Computed values

| compound | symmetry | case | method | remark | maximum site-projected spin moment [μB] |
|---|---|---|---|---|---|
| Fe2Pt2Pd5(010) surface | C2/m | thickness t = 3.8 Å | DFT-HSE06 | doubtful: the result may have an error that comes from the set-up or the analysis | 3.725 |